Computed values

RPBE run on HfGeSe (P4/nmm), (001) surface (remark: on (001), O next to Hf, H to Se) finished: barrier to splitting gaseous H2O in RPBE = 1.29 eV, barrier to splitting adsorbed H2O in RPBE = 1.40 eV, transition-state energy for splitting H2O in RPBE = 1.29 eV, energy of H2O's fragments side by side in RPBE = 1.15 eV
r²SCAN run on NdTiGe (P4/nmm) finished: bulk modulus = 79 GPa